formula	space group	case	functional	remark	result
the reaction H2* + I* → HI* + H* on Al-terminated Al3Ta(110) precovered with 6.5 I per nm²	-	1.4 nm² cell	r2SCAN+rVV10//rev-vdW-DF2	the same calculation in rev-vdW-DF2 missed its lab check on clean surfaces' barriers; the layer has a lower arrangement that the search missed; the layer rearranges into a higher form than its reference, and a lower one may exist; only an estimate, as no saddle converged	coverage-induced shift of the transition-state energy from its clean-surface value, both relative to the gas phase 0.95 eV
wurtzite AlN	P6$_3$mc	aluminum vacancy paired with substitutional hafnium on the aluminum site, charge 0, spin 1, about Cs symmetry, nucleus: Al with 4 N at 1.87 to 1.89 Å, 1.87 Å from the atom with the most spin, mean of 2 alike, the lower in isotropic coupling's size of 2 such	DD-PBE0 on HSE06 geometries	the sign means little, as η is near 1	²⁷Al C$_Q$ -3.04 MHz
monoclinic HfO2	P21/c	Si on Hf's site next to Ti on Hf's site, charge -1, spin 1/2, about C1 symmetry, nucleus: Hf with 7 O at 2.06 to 2.24 Å, 3.34 Å from the atom with the most spin	DD-PBE0 on HSE06 geometries	-	Voronoi spin population of the atom 0.001 electrons
Cl/Ge(001)-(2×1)	-	reaction Sn (second layer) + Ge (top layer) → Sn (top layer) + Ge (second layer) (direct exchange between the top two layers; the two bonded atoms swap places directly, with no adatom or vacancy to help), 2.56 nm² simulation cell	HSE06-D3(BJ)//r2SCAN+rVV10	not checked against measurements	reaction energy -0.20 eV
cluster of 6 Pd atoms on α-cristobalite SiO$_2$(101) terminated by 2.4 OSi(CH3)3 and 2.4 OH groups per square nanometer	-	most stable structure that is 3D or stands on the surface	r2SCAN+rVV10	may include a change of the surface itself; an atom lies within the surface	shortest Pd-Pd distance in the cluster 2.53 Å; distance to the nearest surface H atom 2.02 Å; net Bader charge of the cluster 0.07 e; μ$_{spin}$(cluster), Hirshfeld 1.9 μ_B; E$_{adh}$ (vs. isolated cluster at its as-adsorbed geometry, positive if bound) 2.65 eV
amorphous HfSiO4	-	reaction Si-O + CH3OH → Si-OCH3 + H-O of one molecule with one Si-O bond, at one 1.6 Å bond picked for a low transition state, with the attacked Si bonded to 4 O, and the leaving O to 1 Si and 1 Hf at an angle of 151° to the bond, in the product	r2SCAN+rVV10	a learned potential made the glass; other bonds change too; the attacked bond doesn't fully break	partial charge of the attacked silicon from Bader analysis 3.23 e; AIM charge on the departing oxygen atom -1.41 e; partial charge (Bader) on the molecule's O -1.36 e; AIM charge on the hydrogen atom being transferred 0.64 e
gas-phase protolysis Ir(Me-amd)(CO)$_2$ + HCOOH → Ir(HCOO)(CO)$_2$ + HMe-amd	-	HMe-amd: N,N'-dimethylacetamidine, Me-amd: N,N'-dimethylacetamidinate	ωB97M-V//ωB97X-D3(BJ)	-	κ$_{Eck}$ at 100 °C for the highest-lying TS 1; κ$_{Eck}$ at 200 °C for the highest-lying TS 1; κ$_{Eck}$ at 300 °C for the highest-lying TS 1; κ$_{Eck}$ at 400 °C for the highest-lying TS 1
Ga-Zn-O in the amorphous phase (Ga:Zn at. ratio 1:2)	-	O atom (neighbours Ga at 1.87 Å (which has 4 O), Zn at 2.00 Å (4 O), Zn at 2.05 Å (4 O), Zn at 2.13 Å (4 O)), quenched structure 7, no defects, broadening of 1 eV, energy axis shifted so the ZnO peak matches experiment	r2SCAN with half a core hole	such values missed their lab check; a learned potential made the glass	O K-edge absorption onset at a cross section of 0.25 Mb 532.24 eV; O K-edge XAS centroid (528–548 eV) 539.05 eV; 1st peak energy in O K-XANES (of 3 peaks) 535.1 eV; O K-edge XAS peak position (peak 2 of 3) 537.7 eV; position of the 3rd of 3 oxygen K-edge X-ray absorption peaks 544.2 eV
hexagonal La$_2$O$_3$	-	substitutional fluorine on the oxygen site paired with substitutional aluminum on the lanthanum site, net charge +1, on the oxygen lattice site with 6 O–La bonds of 2.73 Å	r2SCAN meta-GGA	such values missed their lab check	ΔE$_B$(O 1s) relative to the perfect crystal (initial state, mean of 2 atoms 1.8 Å from the defect centre) 0.20 eV; initial-state O 1s core-level shift ΔE$_B$ with respect to the perfect crystal for the atom at 3.2 Å from the defect centre 0.19 eV; initial-state O 1s core-level shift ΔE$_B$ with respect to the perfect crystal for the atom at 3.3 Å from the defect centre 0.30 eV; initial-state O 1s core-level shift ΔE$_B$ with respect to the perfect crystal for the atom at 3.4 Å from the defect centre 0.14 eV; initial-state O 1s core-level shift ΔE$_B$ with respect to the perfect crystal for the atom at 3.5 Å from the defect centre 0.09 eV; ΔE$_B$(O 1s) relative to the perfect crystal (initial state, mean of 2 atoms 3.6 Å from the defect centre) -0.22 eV
rutile (TiO$_2$)	-	substitutional technetium on the titanium site, charge -2, spin 3/2, about Cs symmetry, nucleus: O with 3 Ti at 1.87 to 2.03 Å, 4.58 Å from the atom with the most spin	HSE06 hybrid DFT	this charge is never the stable one	smallest-magnitude principal value of the ¹⁷O hyperfine tensor 0.10 MHz; intermediate-magnitude principal value of the ¹⁷O hyperfine tensor 2.78 MHz; oxygen-17 hyperfine interaction tensor eigenvalue farthest from zero 3.41 MHz; core-polarisation term of the isotropic ¹⁷O HFCC -0.41 MHz
In-Ga-O in the amorphous phase (In:Ga at. ratio 1:5)	-	O atom (bonded to 1 In and 2 Ga at 1.82 to 2.23 Å), melt-quench model no. 5, without defects	HSE06 on r2SCAN geometries	such values missed their lab check; a learned potential made the glass	C_Q(¹⁷O) 5.97 MHz
reaction Al(CH3CH(CH2)CH3)3* → Al(CH3CH(CH2)CH3)2* + CH3CH(CH2)CH3* on Al-terminated θ-CuAl2(001) precovered with 7.1 Cl per nm²	-	periodic surface cell of 1.83 square nanometres	harmonic transition-state theory on RPBE//rev-vdW-DF2	the surface itself rearranges; the layer rearranges into a higher form than its reference, and a lower one may exist; any barrier to entering the layer is left out; may be too fast, as any rise to the separated fragments isn't counted	log10 of the probability of reaction per impinging gas molecule at 300 °C, provided the layer does not block it -32.1
ZrI$_4$* → ZrI$_3$* + I* over the clean Al-terminated D023-ZrAl$_3$(110) surface	-	-	RPBE//rev-vdW-DF2	this method puts whole depositions too far uphill	reaction energy with each species adsorbed separately -0.14 eV
p(2×2) asymmetric-dimer phase of bare Ge(100)	-	band of the Ge-O stretch of O bonded to Ge and Mo (one mode per cell) at the reacting site after the step MoO2Cl* → MoO2* + Cl* (earlier: MoO2Cl2 dissociates at its bond to Cl), slab model with a cell area of 1.3 nm²	GGA-PBEsol	the product may have lower forms	harm. freq. 469 cm-1
regular silicon–oxygen bond near the interface of amorphous SiO$_2$ on β-Ga$_2$O$_3$($\bar{2}$01)	-	1.7 Å into the amorphous SiO2 from interface 1, total charge 0, reaction: Si-O + HF → Si-F + H-O	HSE06 hybrid DFT	one path at one site in one model; the bonds that change differ from those named; an end point may not be fully relaxed; the top is that of the reactants' approach, before the bond breaks; not checked against measurements	ΔE$_{TS}$ vs. neutral site + HF(g) 0.99 eV
cubic BAs	-	interstitial molybdenum atom, neutral, defect concentration 1 × 10²⁰ cm⁻³	HSE06 (partly with r2SCAN force constants) + T-matrix and Boltzmann transport	the same calculation in r2SCAN missed its lab check; from a small supercell, whose images affect the defect strongly	reduction in lattice thermal conductivity at room temperature 94 %; increase in inverse thermal conductivity at room temperature 10 m K/kW
HCO adsorbed on Mo(110) precovered with 1.1 PhMe per nm²	-	periodic surface cell of 1.75 square nanometres	optB88-vdW//rev-vdW-DF2	the same calculation in rev-vdW-DF2 missed its lab check on clean surfaces	formation energy E$_f$ with respect to gaseous CH$_4$, H$_2$O and H$_2$ 0.15 eV
monoclinic Ga$_2$O$_3$	-	interstitial hydrogen atom paired with substitutional zirconium on the gallium site, ground-state configuration in each charge state	DD-r2SCAN	not checked against measurements	lowest principal elastic dipole moment at charge 0 (positive sign: defect expands the lattice) 11.6 eV; second-largest principal component of the elastic dipole tensor for charge state 0 (positive if the defect expands the lattice) 16.3 eV; elastic dipole tensor, max. principal value (q = 0, > 0 for expansion) 17.3 eV
reaction NiCp2* → Ni(cyclo[CCHCHCHCH])(Cp)* + H* on Ni/Si-terminated NiSi(111) precovered with 2.6 N(CH3)2 per nm²	-	periodic surface cell of 1.54 square nanometres	harmonic transition-state theory on rev-vdW-DF2	this method missed its lab check on clean surfaces' barriers; any barrier to entering the layer is left out; may be too fast, as any rise to the separated fragments isn't counted	log10 of the probability of reaction per impinging gas molecule at 300 °C, provided the layer does not block it -0.8
the reaction TiBr4* → TiBr3* + Br* on Al-terminated γ-TiAl(110) precovered with 3.7 CH3CH(CH2)CH3 per nm²	-	1.37 nm² cell	harmonic transition-state theory on rev-vdW-DF2	this method missed its lab check on clean surfaces' barriers; the surface itself rearranges; the program warned about an electronic state; an adsorbed state may be short-lived; the layer rearranges into a higher form than its reference, and a lower one may exist; may include a further rebuilding of the surface; getting through the layer probably has a higher barrier; no saddle, as the path falls straight to the products; may be too fast, as any rise to the separated fragments isn't counted	log10 of the forward rate constant in s⁻¹ at 200 °C 11.0; log10 of the forward rate constant in s⁻¹ at 300 °C 11.1; log10 of the forward rate constant in s⁻¹ at 400 °C 11.1
(0001)-oriented wurtzite-phase ZnO, surface-hydroxylated to 5.6 bridging OH groups/nm²	-	surface O atom (bonded to H and Zn, and to Zn of the adsorbate; donating an H bond to O; 0.6 Å above the adsorbate-free surface's top heavy atom) beside intact adsorbed ZnEt2, at a coverage of 0.92/nm²	r2SCAN ΔSCF on r2SCAN+rVV10 geometries	its lab check passed, but had no case like this; the slab has an unscreened polarization field; the slab's own field lowers the top's lines by roughly 0.2 eV against the substrate's; at best metastable, as a reacted form is lower; a bond of the surface opens	O 1s binding energy (referenced to the vacuum level of the adsorbate-free surface, calibrated to one measured line) 533.86 eV; O 1s CLS relative to the substrate component 0.58 eV; initial-state part of BE(O 1s) − BE(substrate O 1s) -0.30 eV
interfacial diffusion of P at the Cu(111)/TaN(0001) coincidence interface with Ta-terminated WC-type TaN	-	4:3 coincidence cell, rotation angle 30°, TaN strained by -0.6% and -0.6%	r2SCAN meta-GGA	this method missed its lab check; an idealized interface	energy difference between substitutional P and the most stable state of P there 0.00 eV; energy difference between the substitutional P–vacancy pair on Cu sites and the most stable state of P there 0.01 eV; energy penalty for P as an interstitial or interstitialcy relative to its most stable state there 0.37 eV
silicon nitride wet-etch step in which aqueous H$_3$O⁺ breaks the Si-N bond of the model cluster SiF$_3$-NHSiH$_3$ by acid hydrolysis	-	6 additional explicit water molecules, 1 M etchant, associative mechanism	ωB97M-V/SMD//B3LYP-D4	this method missed its lab check	electronic energy of adduct INT3 minus the sum of the electronic energies of the isolated reactants -84.8 kJ mol⁻¹; E$_{el}$(product complex) − E$_{el}$(separated reactants) -101.2 kJ mol⁻¹
aqueous cleavage of the Si-Si bond of SiH(OSiH3)2-SiH3 (a cluster model of silicon's native oxide) by OH⁻ with N(CH3)4⁺	-	associative mechanism, 3 additional explicit waters, preformed etchant complex at 1 mol/L	ωB97M-V/SMD//B3LYP-D4	this method missed its lab check; the change with temperature is unreliable	Gibbs free energy barrier at 80 °C (largest rise from the reactants or any preceding minimum) 40.7 kJ mol⁻¹; log10 of the Eyring rate constant per bond (s⁻¹) at 80 °C and 1 M preassociated etchant 6.8